compound  space group  method  remark  formation enthalpy [eV per atom]
TiTaNbC3  P4mm  HSE06  -  -0.84
AsN₂F₅  Immm  r2SCAN+D3(BJ)  -  -1.65
MgLaY  I4mm  LDA  doubtful: it includes the strain energy of another functional's geometry  -0.04
RhCoP  P4/nmm  r²SCAN  -  -0.61
La₃Au₃SbAs₂H₃  R3  vdW-DF2  -  -0.71
Ba4Ge2SeS7  P1  LDA  doubtful: it includes the strain energy of another functional's geometry  -1.54
SnPbSi₂Te₆  P312  rVV10  -  -0.14
Hf₅VPd₄  Cmmm  r²SCAN  -  -0.49
Ba₃Mg₃AsP₂H₃  R3  vdW-DF-C09  -  -0.96
NbPd₆Ga  P4/mmm  WC  doubtful: it includes the strain energy of another functional's geometry  -0.51
Nb₃IrPd₂  P4/mmm  LDA  -  -0.43
Sr₂Cu₃O₅  Cmmm  r2SCAN+rVV10  -  -1.72
ZrIr2Li  P4/mmm  MACE-MPA-0 (machine-learned potential)  -  -0.55
Sc2Co3Al  R-3m  r²SCAN  -  -0.30
Ba₃SrSi₂S₈  C2  GGA-PBEsol  -  -1.64
RuRh₂In  Fm3̄m  GGA-PBEsol  -  0.17
NaBiF4  P4/mmm  LDA  -  -2.86
YGaAl₂  P4/mmm  LDA  -  -0.51
Mg₃HgS₂Se₂  R3m  optB86b-vdW  doubtful: it includes the strain energy of another functional's geometry  -1.07
TiHfMoC₃  Imm2  GGA-PBEsol  -  -0.65
CdCo₃O₄  P4̄m2  r²SCAN  not the ground state  -1.07
InGaAsP  P4̄m2  PET-OMat-S (machine-learned potential)  -  -0.28
Mn₃Pb  Pm3̄m  r²SCAN  not the ground state  0.18
FeCr2SnO6  R3  r2SCAN+rVV10  -  -2.02
AgInSb  Fmmm  vdW-DF-C09  -  0.06
NaLaTe₂  R3m  WC  doubtful: it includes the strain energy of another functional's geometry  -1.34
Cd₂HgMgS₄  Pmm2  PET-OMat-S (machine-learned potential)  -  -0.71
Ba₂AsCl  R3̄m  GGA-PBEsol  -  -1.73
HgMgC₄N₄S₄  I4̄  vdW-DF3-opt1  doubtful: it relaxed to a cell whose proportions differ from the given one's by over 8%  -0.09
SrSn₃S₄  R3̄m  LDA  -  -1.10
Ru₃CuAl₄  P4/mmm  MS-B86bl  doubtful: it includes the strain energy of another functional's geometry  -0.66
Al₄GaAs₅  Imm2  LAK  doubtful: it includes the strain energy of another functional's geometry  -0.56